We ran r2SCAN meta-GGA on Li2RhGa in F-43m and found that its theoretical E_gap is 0.00 eV.

We ran r2SCAN meta-GGA on Th₂N₂Te(001) in #139 and found that its γ_surf is 0.71 J/m^2.

When K₂LiMnH₆ in #225 is calculated with r2SCAN meta-GGA, the ρ is 1.98 g/cm³, the energy relative to competing phases is 47 meV/atom, the atomisation energy per atom is 2.30 eV/atom and the DOS at the Fermi level is 0.13 per eV per atom.

When LaPdAu in #63 is calculated with r2SCAN meta-GGA, the theoretical E_gap is 0.00 eV.

When HfSi₂O₆ in #15 is calculated with r2SCAN meta-GGA, the formation energy from the elements is -3.27 eV/atom.

We ran r2SCAN meta-GGA on Ti₄BeBi₂ in #140 and found that its formation energy from the elements is -0.28 eV/atom.

We ran r2SCAN meta-GGA on LaMn₂Ge₂ in #139 and found that its B_0 is 79 GPa.

We ran r2SCAN meta-GGA on Na₂GaH₅ in #141 and found that its formation energy from the elements is -0.17 eV/atom.

We ran r2SCAN meta-GGA on BaSr₂AlO₄F(101) in #140 and found that its ionization energy is 4.98 eV.

We ran r2SCAN meta-GGA on GaZrNbO₆ in #102 and found that its ρ is 5.60 g/cm³, its energy relative to competing phases is 59 meV/atom and its atomisation energy per atom is 6.43 eV/atom.

We ran a photovoltaic cell's simulation (drift-diffusion, with HSE06's gap and AMSET on r2SCAN's bands) on Mg2Cd3TeS4 in P21 (light: lamp, lifetime: 1, gap: HSE06, bands: semilocal) and found that its η_cell under lamp irradiation is 2.6 %, its PV cell open circuit voltage under lamp irradiation is 1.57 V, its short-circuit responsivity under the lamp spectrum is 21 mA/W and its FF (lamp illumination) is 80 %.

When Na3SbTe3 in P213 is calculated with r2SCAN meta-GGA, the modulus of elasticity in shear is 8 GPa and the Young's modulus E is 21 GPa.